* otherwise H-passivated (110) surface of Si, band of the rock of GeH3 bonded to Si (mixed with the motion of the slab's own bonds; 2 modes per cell) at the reacting site before the step GeH3* → GeH* + H2(g) (at two bonded surface atoms (Si-GeH3 and Si-H)), A_cell = 1.3 nm²: rev-vdW-DF2 (remark: not checked against measurements) infrared intensity I⊥ (per cell, field perpendicular to the surface plane) 1.5 km/mol
* α-cristobalite SiO2(101) with 4.9 single silanols per nm², O atom (in C8H21HfN2O2; bonded to C and Hf) of the adsorbed product of the step O-Hf(NEtMe)3* + glycol → O-Hf(NEtMe)2(OCH2CH2OH)* + HNEtMe (earlier: Hf(NEtMe)4 binds at O-H and loses NEtMe as HNEtMe), coverage 0.61 per nm²: r2SCAN ΔSCF on r2SCAN+rVV10 geometries (remark: not checked against measurements; the product may have lower forms) core-level O 1s binding-energy shift (relative to O bonded to H and C in gaseous glycol, the mean over its unlike such atoms) -1.94 eV, initial-state part of the O 1s shift (relative to O bonded to H and C in gaseous glycol, the mean over its unlike such atoms) 0.11 eV, final-state (screening) part of the O 1s shift (relative to O bonded to H and C in gaseous glycol, the mean over its unlike such atoms) -2.05 eV
* cubic W [Im-3m], self-supporting film (orientation (110), thickness 4.04 nm), 18 ML, T = 300 K, I ∥ [1-1-1]: r2SCAN meta-GGA (remark: not checked against measurements) ballistic conductance per width G/W at -0.2 eV relative to the Fermi level 44.0 G₀/nm, ballistic conductance per width G/W at -0.1 eV relative to the Fermi level 44.3 G₀/nm, ballistic conductance per width G/W at +0.1 eV relative to the Fermi level 49.2 G₀/nm, ballistic conductance per width G/W at +0.2 eV relative to the Fermi level 54.2 G₀/nm
* monoclinic HfO2, Y_Hf, charge 0, spin 1/2, about C1 symmetry, nucleus: Hf with 7 O at 2.05 to 2.25 Å, 3.52 Å from the atom with the most spin: HSE06 hybrid DFT (remark: a lower, rearranged state exists) site spin magnetisation (Voronoi-cell integration) -0.002 electrons, atomic d spin population ρd (PAW sphere) -0.002 electrons
* single Nb adatom on a free-standing h-BN monolayer containing a single N vacancy: r2SCAN+rVV10 (remark: this method missed its lab check; a lower state that displaces an atom of the sheet isn't counted) binding energy at the most stable site, relative to the free atom (positive = bound) 3.82 eV, E_f at the lowest-energy site (μ_Nb = bulk Nb) 2.94 eV, relative energy of the deepest site (zero: adatom on pristine sheet) -2.90 eV
* CHCCHCCHCHO adsorbate on Ru(0001): rev-vdW-DF2 shortest adsorbate-to-substrate C–Ru bond distance 2.04 Å, shortest adsorbate-to-substrate H–Ru bond distance 1.87 Å, shortest adsorbate-to-substrate O–Ru bond distance 2.10 Å, longest intra-adsorbate C-C bond length 1.45 Å, internal C-H bond length of the adsorbate 1.20 Å, internal C-O bond length of the adsorbate 1.31 Å
* InGaZnO4 in the amorphous phase, O atom (bonded to 1 In, 1 Ga and 1 Zn; 3.56 Å from the defect) at an O vacancy (charge +2; the missing O was bonded to 1 Ga and 2 Zn; nearest metals Zn at 2.3 Å, Zn at 3.0 Å, Ga at 3.4 Å, Zn at 3.5 Å and Ga at 3.6 Å): r2SCAN meta-GGA (remark: such values missed their lab check; a learned potential made the glass; includes a lasting rearrangement of the glass) ¹⁷O QCC (C_Q) 3.99 MHz, EFG asymmetry parameter η 0.76
* CHCHC* → CHC* + CH* on Si-terminated IrSi(011) (b < a < c): RPBE//rev-vdW-DF2 (remark: the barrier may be far too high, as the path may not begin at the reactant's lowest pose) reaction barrier measured from the adsorbed reactant 1.90 eV
* single Zn atom on a pristine 2D GaSe sheet, one monolayer thick and freestanding: HSE06+rVV10 on r2SCAN+rVV10 geometries (remark: not checked against measurements) Eb for penetration through the sheet, from the landing site 2.09 eV
* wurtzite BeO [P63mc], interstitial H, charge -1, no free-carrier scattering, 1e20 defects/cm³, averaged over directions: PBEsol (partly with r2SCAN force constants) + T-matrix and Boltzmann transport (remark: the same calculation in r2SCAN missed its lab check on dopants that give free carriers; the defect's scattering is probably a little low) lattice thermal conductivity at 300 K with defect scattering from force-constant changes only (defect mass neglected) 210 W/(m·K)
* amorphous WO3 with 4.1 OH per nm² (a model of tungsten's native oxide), reaction O-H* + Ru(EtCp)2 → O-Ru(EtCp)* + EtCpH (Ru(EtCp)2 = bis(ethylcyclopentadienyl)ruthenium) at a full inhibitor layer of (dimethylamino)trimethylsilane (bound by SiMe3(NMe2) + H* → SiC3H9* + C2H7N; 2.7 per nm²), 1.46 nm² cell: rev-vdW-DF2//r2SCAN+rVV10 (remark: not checked against measurements; one patch of a glass that a learned potential made) reaction energy to the adsorbed products, relative to the separated reactants 2.60 eV, reaction energy from the separated reactants to the separated products 3.32 eV
* gaseous SiMe(NCO), name: (isocyanato)(methyl)silicon: ωB97M-V without VV10//ωB97X-D3(BJ) permanent electric dipole moment 2.09 D